Computed values

According to HSE06, trigonal LiSrLaF₆ (P3) has a V/N of 13.4 Å³ per atom.
At the r2SCAN+U level, Mn(BF4)F (C2/c) shows a net magnetic moment μ of 0.00 μB/atom.
At the r2SCAN level, hexagonal Fe₆Ga₂B (P6̄2m) shows a density ρ of 7.73 g/cc, an energy above the lowest-energy combination of other phases of 21 meV atom⁻¹, a cohesion energy of 4.57 eV per atom and a N(EF) of 0.64 per eV per atom.
At the r2SCAN level, alpha-gallium orthophosphate (P3₁21) shows a highest principal lattice thermal conductivity (LTC) at 300 K from an r2SCAN phonon BTE calculation of 4.55 W m⁻¹ K⁻¹.
According to Boltzmann equation in r2SCAN, monoclinic InNbO₄ (indium niobate) (P2/c) has an off-diagonal share of the lattice thermal conductivity at 300 K from r2SCAN Boltzmann transport of 3.95 %, a ratio of largest to smallest principal lattice thermal conductivity at 300 K from the phonon Boltzmann equation at the r²SCAN level of 1.81, a smallest principal value of the lattice thermal conductivity tensor at 300 K from the Boltzmann transport equation with r²SCAN of 6.83 W m⁻¹ K⁻¹, a mean fractional phonon linewidth at T = 300 K from r²SCAN Boltzmann transport calculations of 1.73 % and a directionally averaged lattice contribution to the thermal conductivity at 300 K (DFT, r2SCAN) of 9.77 W m⁻¹ K⁻¹.
According to r2SCAN+rVV10, LiMn3I8 (R-3m) has a phonon mean free path at which the normalized cumulative κL reaches 0.5 (BTE with r2SCAN, T = 300 K) of 11.1 nm and a fractional four-phonon contribution to the inverse lifetime of heat-carrying phonons at 300 K from Boltzmann transport theory at the r2SCAN level of 10.2 %.
According to Boltzmann equation in the hybrid HSE06, with Mg's mass set to 112.4, cubic MgZn₃O₄ (P4̄3m) (temperature: 300, mass of: Mg, mass: 112.4) has a HSE06 Boltzmann-transport mean phonon thermal conductivity at 300 K with mass substitution on one element of 43.88 W m⁻¹ K⁻¹, a κL along the highest-κL direction with one element's mass modified (BTE, HSE06, 300 K) of 43.88 W m⁻¹ K⁻¹, a lattice thermal conductivity along the least conductive direction at 300 K (BTE, HSE06, atomic mass of one element changed) of 43.88 W m⁻¹ K⁻¹, a κL,max/κL,min at 300 K (HSE06 phonon BTE, mass of one element altered) of 1.00, an average κL without isotope scattering at 300 K (HSE06 BTE, one element's mass modified) of 49.66 W m⁻¹ K⁻¹ and a phonon ⟨Γ/ω⟩ at 300 K (HSE06, BTE, modified mass for one element) of 0.69 %.
According to r2SCAN, tetragonal Zr₂Zn (I4/mcm) (spin-orbit: if heavy) has a lowest principal value of ρe-ph at 300 K from r2SCAN with any correction for spin-orbit interaction of 60.38 μΩ-cm, a resistivity along the most resistive direction divided by that along the least resistive (r²SCAN, any spin-orbit correction included) of 1.34, a phonon contribution to the electrical resistivity at 77 K (Ziman formula) of 12.61 μΩ-cm, a temperature coefficient of the phonon-limited resistivity at 300 K (r2SCAN, with any spin-orbit correction) of 0.354 % per K, a r2SCAN Drude scattering time τ of electrons at 300 K, including any SOC correction of 8.5 fs and a ħω_p (r2SCAN, incl. any SOC correction) of 2.82 eV.
According to AMSET without the carriers' screening of phonons (r2SCAN's bands fitted to HSE06's, with spin-orbit coupling), tetragonal Ag₂CdSiS₄ (I4̄2m) has a μp at 300 K from AMSET of 13 cm2/V·s, an AMSET-calculated p-type power factor maximized over carrier concentration at 300 K of 4.7 μW/(cm K²), an AMSET thermopower at 300 K for 10¹⁹ cm⁻³ hole doping of 383 μV K⁻¹, a ZT_max (p-type, T = 300 K, κph assumed) of 0.13, a hole mobility μh at 300 K along the second-highest-mobility axis (AMSET) of 20 cm2/V·s and a 1/τ_POP (holes, pure crystal, 300 K) of 99.1 per ps.
At the r2SCAN level, hexagonal LiSnP (P6₃mc) shows a V/N of 24.5 Å³ per atom.
At the HSE06 level, tetragonal CuGa₂AsTe₂ (I4̄m2) shows a V/N of 26.0 Å³ per atom.
At the HSEsol level, tetragonal InAsS₄ (I4̄) shows a net magnetic moment μ of 0.00 μB/atom.
At the r2SCAN level, monoclinic CoTi₄Se₈ (C2/m) (remark: the magnetic order is undecided) shows a net magnetic moment μ of 0.11 μB/atom.
According to r2SCAN+rVV10, Pd3Pb2Sb (P63/mmc) has a shear modulus of 25 GPa and an E of 71 GPa.
According to r2SCAN+rVV10, monoclinic Nb₂PdSe₆ (C2/m) has a shear modulus of 22 GPa and an E of 56 GPa.
At the the Boltzmann equation for a metal (on r2SCAN's electron-phonon coupling, with PBEsol's spin-orbit correction) level, orthorhombic BaAuSn (Imm2) shows an electron λ_mfp (300 K, r2SCAN, any SOC correction applied) of 13.4 nm, a ρph(300 K) of 61.39 μΩ-cm, a line resistivity at 8 nm linewidth and 300 K (square cross-section, r2SCAN with any spin-orbit coupling correction) of 94.6 μΩ-cm, a r2SCAN Drude scattering time τ of electrons at 300 K, including any SOC correction of 18.0 fs, a resistivity along the most resistive direction divided by that along the least resistive (r²SCAN, any spin-orbit correction included) of 2.35 and a lowest principal value of ρe-ph at 300 K from r2SCAN with any correction for spin-orbit interaction of 44.38 μΩ-cm.
According to r2SCAN, the (211) surface of Hf2TaGe2 (P4/mbm) has a surface energy γ of 2.00 J m⁻².
According to linear response in r2SCAN, orthorhombic Ta₁₃W₃ (Amm2) has an electron-phonon interaction constant λ of 0.77.
According to r2SCAN, orthorhombic NbVO₅ (Pnma) has an electronic dielectric permittivity εel (r2SCAN meta-GGA) of 4.83.
At the r2SCAN level, orthorhombic Mg₂ZnS₃ (Cmc2₁) shows a bulk modulus of 65 GPa.
According to HSE06, tetragonal ZnCN₂ (zinc cyanamide) (P4₂/mmc) has an E_f of -0.04 eV per atom.
According to r2SCAN, monoclinic Ag₂HgGeTe₂Se₂ (C2) has a V/N of 29.1 Å³ per atom.
At the r2SCAN level, tetragonal ErRh₂Si₂ (I4/mmm) shows a min. mode Gruneisen parameter at Γ (wavenumbers over 50 cm⁻¹) of 1.19, a Grüneisen parameter γ of the highest Γ-point mode of 2.44, a frequency shift per unit pressure of the highest Gamma-point phonon of 6.70 cm⁻¹ per GPa, a frequency of the highest optical mode at q = 0 neglecting LO–TO splitting of 468 cm^-1, a pressure derivative of the highest Raman-active phonon frequency of 6.70 cm⁻¹ per GPa and a hydrostatic bulk modulus of 171 GPa.
At the r2SCAN+U level, trigonal BiCoTeO₆ (P3̄1c) shows a net magnetic moment μ of 0.00 μB/atom.
At the HSE06 level, tetragonal Cd₅TeS₄ (I4̄) shows a calculated minimum direct band gap of 1.87 eV, a density ρ of 5.00 g/cc and an energy above the lowest-energy combination of other phases of 20 meV atom⁻¹. Measurements on CdS0.8Te0.2 (alloy, wurtzite, P63mc) find an optical gap of 2.0 eV (film, direct allowed transition, optical transmission).
According to optB86b-vdW, rhombohedral Zr₂PTe₂ (R3̄m) has a V/N of 24.6 Å³ per atom.
At the r2SCAN+rVV10 level, beta-digallium triselenide shows a density ρ of 5.07 g/cc, an energy above the lowest-energy combination of other phases of -24 meV atom⁻¹ and a cohesion energy of 3.51 eV per atom. Experiment gives Ga2Se3 (phase not stated) a cohesive energy of 3.37 eV per atom (heats of formation).
According to r2SCAN, a (1 0 1) slab of tetragonal CaAl₄ (I4/mmm) has a surface energy γ of 0.85 J m⁻².
At the r2SCAN level, orthorhombic SrGa₂S₄ (strontium thiogallate) (Cccm) shows an E_f of -1.36 eV per atom.
According to r2SCAN, tetragonal NbMn₂Ni₉ (P4/mmm) has a V/N of 11.5 Å³ per atom.
According to a calculation of effective masses (r2SCAN on HSE06's structure, without spin-orbit coupling), MgTe (F-43m) has an energy separation between the CBM and the opposite-spin conduction band edge of 0.00 eV, a CB to CB+1 separation ΔE at the CBM k-point of 2.91 eV, a closest approach in energy of the top valence band to the next lower band around the VBM of 0.00 eV, a hole effective mass in the lightest direction of 0.98 m_e, a maximum eigenvalue of the hole effective-mass tensor of 0.98 m_e and a splitting between the spin-up and spin-down valence band maxima of 0.00 eV.
At the r2SCAN level, monoclinic K₃MnO₃ (P2₁/c) (remark: without LO-TO splitting) shows a highest phonon wavenumber at q = 0 (without LO–TO splitting) of 654 cm^-1.